DFT results

compound & symmetry & case & theory & remark & result & observed \\
\hline
AuBa₂P & Fm3̄m & - & r2SCAN+SOC & - & directional harmonic mean hole mass ⟨1/m_h*⟩⁻¹ 0.254 mₑ & - \\
HfLaPd₂ & P4/mmm & - & PBEsol & - & density of electronic states g(E) within roughly 0.2 eV on either side of the Fermi level 0.918 states/eV per atom; free-carrier plasma energy averaged over all directions 5.068 eV; in-plane Drude plasma frequency 5.479 eV; bare c-axis plasma frequency ω_p,c 4.124 eV; direction-averaged ρλ 9.824 10⁻¹⁶ Ω m²; product of resistivity and electron mean free path in the ab plane 8.742 10⁻¹⁶ Ω m² & - \\
CuGeS₄Sc & I4̄ & - & r2SCAN & - & bulk modulus B 41 GPa & - \\
Hg₂PbSeTe₂ & P3m1 & - & LDA & - & density of electronic states g(E) within roughly 0.2 eV on either side of the Fermi level 0.344 states/eV per atom & - \\
CaGaPt₂Sr & Imm2 & -1% biaxial strain in the (010) plane & r2SCAN+SOC & - & density of electronic states g(E) within roughly 0.2 eV on either side of the Fermi level 0.352 states/eV per atom & - \\
GdOSe₂Te & P4/nmm & - & HSE06 & - & net spin moment 1.40 μB/atom & - \\
NiAs-type magnesium selenide & - & - & HSE06 & - & calculated smallest direct gap 3.433 eV & MgSe (zincblende, F-43m): band gap 4.0 eV \\
Al₂O₆SnSr & R3̄ & - & MACE-MPA-0+D3(BJ) (machine-learned potential) & - & atomic volume 13.5 Å³/atom & - \\
Au3Pd2 & Immm & - & SevenNet-0 (machine-learned potential) & - & formation energy -0.09 eV per atom & - \\
Cs₂Mg₄SSe₃ & Amm2 & - & PBEsol & without LO-TO splitting & ω_max(Γ) 338 cm⁻¹ & - \\
ordered AlP₀.₅As₀.₅ & P4̄m2 & +2.4% uniaxial strain along [001] & optPBE-vdW & - & calculated bandgap 1.31 eV & - \\
As₄GaNSb₄ & I4̄ & - & rev-vdW-DF2 & - & atomic volume 25.3 Å³/atom & - \\
ordered Cs₀.₅Rb₀.₅I & P4/mmm & - & PBEsol & without LO-TO splitting & ω_max(Γ) 78 cm⁻¹ & - \\
Co₃Fe₆Ge₂Si & C2/m & - & r2SCAN & - & density of electronic states g(E) within roughly 0.4 eV on either side of the Fermi level 0.670 states/eV per atom; spin polarisation near the Fermi level -42.23 %; ω_max(Γ) of the simulation cell 346.6 cm⁻¹; maximum atom-resolved spin moment 2.856 Bohr magnetons; mixing energy relative to Fe₂CoGe and Fe₂CoSi in the P4/mmm structure 4.996 meV atom⁻¹ & - \\
ScRh2NiB & P4/mmm & - & WC & - & density of electronic states g(E) within roughly 0.2 eV on either side of the Fermi level 0.063 states/eV per atom & - \\
InRbSe & Cmcm & +2% uniaxial strain along [010] & r2SCAN & - & atomic volume 34.3 Å³/atom & - \\
Na7LiO4 & P-43m & - & PBEsol+D3(BJ) & - & atomic volume 12.9 Å³/atom & - \\
CsKRb2Li4Te4 & I4mm & +0.75% biaxial strain in the (001) plane & DD-PBE0 & - & calculated bandgap 3.68 eV & - \\
F₆PbTi & Fm3̄m & - & PBEsol & - & directional harmonic mean hole mass ⟨1/m_h*⟩⁻¹ 0.667 mₑ; arithmetic mean of the Voigt and Reuss shear moduli 17.95 GPa; polycrystalline Young's modulus (Hill) 48.56 GPa; single-crystal elastic constant C11 135.5 GPa; single-crystal elastic constant C12 14.57 GPa & - \\
Bi₃CoMn₃Ru₅ & Imm2 & - & PBEsol & - & net spin moment 1.09 μB/atom & - \\
Hf₃InZn₂ & P4/mmm & +1% uniaxial strain along [001] & optB88-vdW & - & calculated bandgap 0.00 eV & - \\
Cs2HgGeSe4 & I-4 & - & PET-OMAD-S (machine-learned potential) & - & formation energy -0.71 eV per atom & - \\
Bi₂O₂Te (bismuth oxytelluride) & I4/mmm & - & HISS & without LO-TO splitting & ω_max(Γ) 408 cm⁻¹ & - \\
Cu₂MgS₄Si & Pmn2₁ & +1.5% biaxial strain in the (001) plane & r2SCAN & - & strain energy per atom 3.787 meV atom⁻¹; half-trace of the in-plane stress tensor (compression negative) 2.142 GPa & - \\